Computed values

When CdZn2S3 [Cc, No. 9] is calculated with NEVPT2, the Co²⁺ ⁴T_1(F) absorption band energy is 0.799 eV and the d–d excitation energy to the ⁴T_1(P) state of Co(II) is 2.32 eV. We ran r2SCAN meta-GGA on Sc3PdSi3 [Pnma, No. 62] and found that its formation enthalpy is -0.95 eV/atom. When AgMgGaTe3 [I-42d, No. 122] is calculated with r2SCAN meta-GGA, the formation enthalpy is -0.56 eV/atom. When Pt31HfS32 [Imm2, No. 44] is calculated with HSE06 hybrid DFT, the calculated energy band gap is 0.00 eV. When Ta2PdSe5 [Cmcm, No. 63] is calculated with r2SCAN+rVV10, the elongation of the crystal's equilibrium form is 1.33, the equilibrium morphology flatness is 3.07, the percentage of total facet area from the dominant form in the equilibrium morphology is 56 %, the weighted surface energy of the Wulff shape is 0.36 J/m^2, the formation energy ΔE_f for a 5 nm crystallite is -0.706 eV/atom and the sphericity of the equilibrium crystal shape is 0.72. When the (213) chalcopyrite zinc tin antimonide surface is calculated with r2SCAN+rVV10 (remark: may be polar), the surface energy γ is 0.71 J/m^2. When AgAuTeS3 [P21/m] is calculated with r2SCAN meta-GGA, the calculated density is 6.27 g/cm3, the formation energy with respect to competing phases is 21 meV per atom and the E_coh is 2.96 eV/atom. When Zr5S2 [C2/c, No. 15] is calculated with r2SCAN+rVV10, the bulk elastic modulus is 129 GPa. We ran r2SCAN meta-GGA on Y4Te2Se [R-3m, No. 166] (remark: the magnetic order is undecided) and found that its magnetic moment is 0.01 Bohr magnetons per atom. We ran r2SCAN meta-GGA on Ag2In2SiS6 [Cc, No. 9] and found that its magnetic moment is 0.00 Bohr magnetons per atom. We ran HSE06 hybrid DFT on KMgP [P4/nmm, No. 129] and found that its calculated energy band gap is 2.50 eV. We ran r2SCAN+rVV10, against HSE06's band edges on a zirconium substitutional on niobium (Zr_Nb) in Tl5Nb2S4Br9 [Immm, No. 71] and found that its trap depth of the deepest defect level, relative to the nearest band edge is 1.23 eV, its E_C − E_D is 2.21 eV, its acceptor ionisation energy (E_A − E_V) is 1.23 eV, its classical barrier for nonradiative carrier capture is 0.27 eV and its acceptor-related photoluminescence band maximum ħω_max is 0.79 eV.